{"compound": "vacancy-ordered double perovskite rubidium hexachlorozirconate", "system": "(111) face, RbCl3-terminated, with Zr beneath, from the bulk band edges", "method": "hybrid DFT (HSE06)", "electron affinity [eV]": 2.88}
{"compound": "hexagonal Zn4InGaO7", "space_group": "#194", "system": "(10-10) face, Zn2GaO4-terminated, with Zn4In2O6 beneath, from the bulk band edges", "method": "hybrid DFT (HSE06)", "electron affinity [eV]": 4.13}